AlB2-type TiB2, P_B defect, 1 of 16 replaced
functional: LDA
density of states within about 0.4 eV of the Fermi level: 0.237 states/eV per atom

MgV2O4 (I41/amd), W_V defect, 1 of 8 replaced
functional: PBEsol
density of states within about 0.4 eV of the Fermi level: 0.560 states/eV per atom
spin polarisation near the Fermi level: 3.30 %
net spin moment of the cell: 2.233 μB
largest spin moment on one atom: 1.466 μB

Ta2Co3Ni3Al4 (I4/mmm)
functional: LDA
density of states within about 0.4 eV of the Fermi level: 0.669 states/eV per atom

LiBa3Ru2O9 (P-3m1)
functional: r²SCAN
density of states within about 0.4 eV of the Fermi level: 0.623 states/eV per atom